crystal, symmetry, method, mean interband ε2 from 800 to 2500 nm
VMo2Al, "Ama2, No. 40", r2SCAN, 59
La3Ag4Sn2Ge2, Immm, r2SCAN, 19
Y3Au2Sn4, "C2/m, No. 12", r2SCAN, 30
Fe2Co5Ni, I4/mmm, r2SCAN, 33